Task: estimate the PET-MAD-S 1.6 (machine-learned potential) result for Cs2PbSnBrCl5 (I4mm) (remark: doubtful: the cell and its end members may not have kept one structure).
Answer: mixing enthalpy with respect to Fm-3m Cs2PbSnBr6 and Fm-3m Cs2PbSnCl6 1.232 meV atom⁻¹